ordered PbS₀.₂₅Se₀.₇₅ (space group C2/m, #12) was studied in DFT-LDA, where its Voigt–Reuss–Hill shear modulus equals 34.66 GPa, its VRH Young's modulus equals 87.29 GPa, its Poisson's ratio (Hill) equals 0.259, its polycrystalline longitudinal elastic wave velocity vl equals 3.514 km s⁻¹, its polycrystalline transverse sound velocity equals 2.004 km s⁻¹ and its θD^el equals 222.7 K. Within PET-OMat-S (machine-learned potential), Cd₂Zn₄S₂Te₃Se (space group C2, #5) is found to have a Voigt–Reuss–Hill shear modulus of 21.38 GPa, a VRH Young's modulus of 56.48 GPa, a largest normal-mode wavenumber at the simulation cell's Brillouin-zone center of 251.6 cm-1, a ΔE_mix vs. C222 CdZn₂STe₂ and C222 CdZn₂SSe₂ of 7.584 meV per atom, a Poisson's ratio (Hill) of 0.321 and a polycrystalline longitudinal elastic wave velocity vl of 3.760 km s⁻¹. La₅PtZn₄ (space group P4/mmm, #123) was studied in PET-OMat-S (machine-learned potential), where its Voigt–Reuss–Hill shear modulus equals 15.57 GPa, its VRH Young's modulus equals 42.27 GPa, its elastic tensor component C11 equals 68.97 GPa, its elastic tensor component C12 equals 43.25 GPa, its elastic tensor component C13 equals 41.02 GPa and its elastic tensor component C33 equals 58.17 GPa. Within SevenNet-0 (machine-learned potential), TaRuCoGa (space group F-43m) is found to have a Voigt–Reuss–Hill shear modulus of 30.96 GPa, a VRH Young's modulus of 88.61 GPa, an elastic tensor component C11 of 231.0 GPa, an elastic tensor component C12 of 205.1 GPa, an elastic tensor component C44 of 54.73 GPa and a Poisson's ratio (Hill) of 0.431. Y₅Ir₂Sb (space group I4/mcm, #140) was studied in PET-OMat-S (machine-learned potential), where its Voigt–Reuss–Hill shear modulus equals 22.51 GPa, its VRH Young's modulus equals 60.22 GPa, its elastic tensor component C11 equals 93.18 GPa, its elastic tensor component C12 equals 47.60 GPa, its elastic tensor component C13 equals 51.76 GPa and its elastic tensor component C33 equals 71.31 GPa. Pd₃Cu (space group P6₃/mmc, #194) was studied in MACE-MPA-0 (machine-learned potential), where its Voigt–Reuss–Hill shear modulus equals 42.72 GPa, its VRH Young's modulus equals 116.3 GPa, its elastic tensor component C11 equals 207.9 GPa, its elastic tensor component C12 equals 125.3 GPa, its elastic tensor component C13 equals 88.77 GPa and its elastic tensor component C33 equals 241.0 GPa. Within rigid-ion Morse (force field), Ba₃SrSn₂O₈ (space group Amm2, #38) is found to have a Voigt–Reuss–Hill shear modulus of 49.86 GPa, a VRH Young's modulus of 128.6 GPa, a largest normal-mode wavenumber at the simulation cell's Brillouin-zone center of 818.2 cm-1, a ΔE_mix vs. I4/mmm Ba₂SnO₄ and I4/mmm Sr₂SnO₄ of 5.792 meV per atom, a Poisson's ratio (Hill) of 0.289 and a polycrystalline longitudinal elastic wave velocity vl of 5.130 km s⁻¹. Within MACE-MPA-0 (machine-learned potential), ordered ScSi₀.₇₅Ge₀.₂₅ (space group Cm, #8) is found to have a Voigt–Reuss–Hill shear modulus of 69.95 GPa, a VRH Young's modulus of 167.5 GPa, a largest normal-mode wavenumber at the simulation cell's Brillouin-zone center of 333.8 cm-1, a ΔE_mix vs. Cmcm ScSi and Cmcm ScGe of 6.374 meV per atom, a Poisson's ratio (Hill) of 0.197 and a polycrystalline longitudinal elastic wave velocity vl of 6.972 km s⁻¹. PdAgF₄ (space group P2₁/c, #14) was studied in DFT (PBEsol), where its Voigt–Reuss–Hill shear modulus equals 15.54 GPa, its VRH Young's modulus equals 43.43 GPa, its Poisson's ratio (Hill) equals 0.397, its polycrystalline longitudinal elastic wave velocity vl equals 4.034 km s⁻¹, its polycrystalline transverse sound velocity equals 1.666 km s⁻¹ and its θD^el equals 231.0 K. PdSnS (space group P2₁3, #198) was studied in PET-OMAD-S (machine-learned potential), where its Voigt–Reuss–Hill shear modulus equals 39.57 GPa, its VRH Young's modulus equals 105.5 GPa, its elastic tensor component C11 equals 181.3 GPa, its elastic tensor component C12 equals 67.85 GPa, its elastic tensor component C44 equals 30.98 GPa and its Poisson's ratio (Hill) equals 0.334. Within MACE-MPA-0 (machine-learned potential), SrCa₃Y₂O₆ (space group Cm, #8) is found to have a Voigt–Reuss–Hill shear modulus of 61.35 GPa, a VRH Young's modulus of 151.6 GPa, a largest normal-mode wavenumber at the simulation cell's Brillouin-zone center of 364.9 cm-1, a ΔE_mix vs. P-3m1 Ca₂YO₃ and P-3m1 Sr₂YO₃ of 6.449 meV per atom, a Poisson's ratio (Hill) of 0.235 and a polycrystalline longitudinal elastic wave velocity vl of 6.340 km s⁻¹. Fe₂PtNi₅ (space group Pbam, #55) was studied in MACE-MPA-0 (machine-learned potential), where its Voigt–Reuss–Hill shear modulus equals 98.21 GPa, its VRH Young's modulus equals 255.6 GPa, its largest normal-mode wavenumber at the simulation cell's Brillouin-zone center equals 255.6 cm-1, its Poisson's ratio (Hill) equals 0.301, its polycrystalline longitudinal elastic wave velocity vl equals 5.728 km s⁻¹ and its polycrystalline transverse sound velocity equals 3.056 km s⁻¹. Within HISS, Rb3K2CuAsP (space group R3m) is found to have a Voigt–Reuss–Hill shear modulus of 9.01 GPa, a VRH Young's modulus of 23.40 GPa, a largest normal-mode wavenumber at the simulation cell's Brillouin-zone center of 326.6 cm-1, a ΔE_mix vs. R-3m Rb₃K₂CuP₂ and R-3m Rb₃K₂CuAs₂ of 0.221 meV per atom, a Poisson's ratio (Hill) of 0.299 and a polycrystalline longitudinal elastic wave velocity vl of 3.100 km s⁻¹. Ta₂NbVW₂Mo₂ (space group Cmcm, #63) was studied in PET-MAD-S 1.6 (machine-learned potential), where its Voigt–Reuss–Hill shear modulus equals 66.16 GPa, its VRH Young's modulus equals 176.7 GPa, its largest normal-mode wavenumber at the simulation cell's Brillouin-zone center equals 233.8 cm-1, its ΔE_mix vs. Cmmm TaNbWMo and Cmmm TaVWMo equals 15.11 meV per atom, its Poisson's ratio (Hill) equals 0.335 and its polycrystalline longitudinal elastic wave velocity vl equals 4.439 km s⁻¹. Hf₂RePt (space group Cmmm, #65) was studied in PET-OMat-S (machine-learned potential), where its Voigt–Reuss–Hill shear modulus equals 83.80 GPa, its VRH Young's modulus equals 219.0 GPa, its elastic tensor component C11 equals 306.4 GPa, its elastic tensor component C12 equals 130.2 GPa, its elastic tensor component C13 equals 134.1 GPa and its elastic tensor component C33 equals 288.3 GPa. Within PET-OMat-S (machine-learned potential), ZrTi3V8N4 (space group I4mm) is found to have a Voigt–Reuss–Hill shear modulus of 75.82 GPa, a VRH Young's modulus of 201.3 GPa, a largest normal-mode wavenumber at the simulation cell's Brillouin-zone center of 641.3 cm-1, a ΔE_mix vs. P4/nmm TiV₂N and P4/nmm ZrV₂N of 22.23 meV per atom, a Poisson's ratio (Hill) of 0.328 and a polycrystalline longitudinal elastic wave velocity vl of 7.054 km s⁻¹. Within SevenNet-0+D3(BJ) (machine-learned potential), K₃RbAl₄As₄O₂ (space group P1, #1) is found to have a Voigt–Reuss–Hill shear modulus of 14.47 GPa, a VRH Young's modulus of 37.28 GPa, a largest normal-mode wavenumber at the simulation cell's Brillouin-zone center of 660.4 cm-1, a ΔE_mix vs. C2/m Rb₂Al₂As₂O and C2/m K₂Al₂As₂O of 1.326 meV per atom, a Poisson's ratio (Hill) of 0.288 and a polycrystalline longitudinal elastic wave velocity vl of 3.821 km s⁻¹. Within MEAM (force field), TiV₅ (space group C2/m, #12) is found to have a Voigt–Reuss–Hill shear modulus of 81.99 GPa, a VRH Young's modulus of 207.9 GPa, a Poisson's ratio (Hill) of 0.268, a polycrystalline longitudinal elastic wave velocity vl of 6.667 km s⁻¹, a polycrystalline transverse sound velocity of 3.755 km s⁻¹ and a θD^el of 511.2 K. PdZn₅ (space group Amm2, #38) was studied in MACE-MPA-0 (machine-learned potential), where its Voigt–Reuss–Hill shear modulus equals 31.11 GPa, its VRH Young's modulus equals 82.88 GPa, its Poisson's ratio (Hill) equals 0.332, its polycrystalline longitudinal elastic wave velocity vl equals 3.890 km s⁻¹, its polycrystalline transverse sound velocity equals 1.950 km s⁻¹ and its θD^el equals 266.1 K. LaTl₅Te₄ (space group C2/m, #12) was studied in PET-MAD-S 1.6 (machine-learned potential), where its Voigt–Reuss–Hill shear modulus equals 6.86 GPa, its VRH Young's modulus equals 18.51 GPa, its Poisson's ratio (Hill) equals 0.349, its polycrystalline longitudinal elastic wave velocity vl equals 2.027 km s⁻¹, its polycrystalline transverse sound velocity equals 0.977 km s⁻¹ and its θD^el equals 96.74 K. Within PET-MAD-S 1.6 (machine-learned potential), RbPdF6 (space group R-3m) is found to have a Voigt–Reuss–Hill shear modulus of 9.94 GPa, a VRH Young's modulus of 26.27 GPa, an elastic tensor component C11 of 42.83 GPa, an elastic tensor component C12 of 21.36 GPa, an elastic tensor component C13 of 10.58 GPa and an elastic tensor component C33 of 49.61 GPa. BaAcO2I (space group I4mm) was studied in MACE-MPA-0 (machine-learned potential), where its Voigt–Reuss–Hill shear modulus equals 16.73 GPa, its VRH Young's modulus equals 43.27 GPa, its elastic tensor component C11 equals 90.29 GPa, its elastic tensor component C12 equals 21.60 GPa, its elastic tensor component C13 equals 14.09 GPa and its elastic tensor component C33 equals 49.26 GPa. Within PET-OMat-S (machine-learned potential), Hf3Rh2Co (space group P4/mmm) is found to have a Voigt–Reuss–Hill shear modulus of 49.65 GPa, a VRH Young's modulus of 135.7 GPa, an elastic tensor component C11 of 221.3 GPa, an elastic tensor component C12 of 138.9 GPa, an elastic tensor component C13 of 137.9 GPa and an elastic tensor component C33 of 258.0 GPa. Within SevenNet-0 (machine-learned potential), InBiTe2 (space group R3m) is found to have a Voigt–Reuss–Hill shear modulus of 9.90 GPa, a VRH Young's modulus of 26.53 GPa, an elastic tensor component C11 of 41.13 GPa, an elastic tensor component C12 of 21.20 GPa, an elastic tensor component C13 of 21.17 GPa and an elastic tensor component C33 of 38.82 GPa. Within PET-OMat-S (machine-learned potential), CrIn2Se2S2 (space group Imma) is found to have a Voigt–Reuss–Hill shear modulus of 18.85 GPa, a VRH Young's modulus of 50.45 GPa, a largest normal-mode wavenumber at the simulation cell's Brillouin-zone center of 284.2 cm-1, a ΔE_mix vs. Imma CrIn₂Se₄ and Imma CrIn₂S₄ of -4.694 meV per atom, a Poisson's ratio (Hill) of 0.338 and a polycrystalline longitudinal elastic wave velocity vl of 3.953 km s⁻¹. Co₃Pd₂ (space group P-6m2, #187) was studied in EAM (force field), where its Voigt–Reuss–Hill shear modulus equals 58.11 GPa, its VRH Young's modulus equals 157.6 GPa, its elastic tensor component C11 equals 270.9 GPa, its elastic tensor component C12 equals 160.8 GPa, its elastic tensor component C13 equals 123.7 GPa and its elastic tensor component C33 equals 284.5 GPa. CoNi₂Cu₅ (space group R3m, #160) was studied in PET-OMat-S (machine-learned potential), where its Voigt–Reuss–Hill shear modulus equals 64.99 GPa, its VRH Young's modulus equals 172.1 GPa, its elastic tensor component C11 equals 280.5 GPa, its elastic tensor component C12 equals 119.0 GPa, its elastic tensor component C13 equals 95.30 GPa and its elastic tensor component C33 equals 288.3 GPa. MgNb₂S₄ (space group Pnnm, #58) was studied in MACE-MPA-0 (machine-learned potential), where its Voigt–Reuss–Hill shear modulus equals 56.23 GPa, its VRH Young's modulus equals 139.4 GPa, its Poisson's ratio (Hill) equals 0.239, its polycrystalline longitudinal elastic wave velocity vl equals 6.073 km s⁻¹, its polycrystalline transverse sound velocity equals 3.555 km s⁻¹ and its θD^el equals 447.5 K. Within rVV10, Ir2IBr5 (space group P1) is found to have a Voigt–Reuss–Hill shear modulus of 12.19 GPa, a VRH Young's modulus of 31.66 GPa, a largest normal-mode wavenumber at the simulation cell's Brillouin-zone center of 205.8 cm-1, a ΔE_mix vs. C2/m IrI₃ and C2/m IrBr₃ of 4.480 meV per atom and a Poisson's ratio (Hill) of 0.299. Within PET-OMat-S (machine-learned potential), Pt5NiGeSi2 (space group I-4m2) is found to have a Voigt–Reuss–Hill shear modulus of 52.08 GPa, a VRH Young's modulus of 142.3 GPa, an elastic tensor component C11 of 245.3 GPa, an elastic tensor component C12 of 174.8 GPa, an elastic tensor component C13 of 145.1 GPa and an elastic tensor component C33 of 197.5 GPa. AuCuF₆ (space group P2₁/c, #14) was studied in SevenNet-0 (machine-learned potential), where its Voigt–Reuss–Hill shear modulus equals 10.55 GPa, its VRH Young's modulus equals 27.97 GPa, its Poisson's ratio (Hill) equals 0.326, its polycrystalline longitudinal elastic wave velocity vl equals 2.672 km s⁻¹, its polycrystalline transverse sound velocity equals 1.358 km s⁻¹ and its θD^el equals 189.8 K. Ta3NbSi3 (space group Cmcm) was studied in SevenNet-l3i5 (machine-learned potential), where its Voigt–Reuss–Hill shear modulus equals 41.09 GPa, its VRH Young's modulus equals 114.7 GPa, its largest normal-mode wavenumber at the simulation cell's Brillouin-zone center equals 383.1 cm-1, its ΔE_mix vs. I4/mmm Nb₄Si₃ and I4/mmm Ta₄Si₃ equals -7.145 meV per atom, its Poisson's ratio (Hill) equals 0.396 and its polycrystalline longitudinal elastic wave velocity vl equals 4.733 km s⁻¹.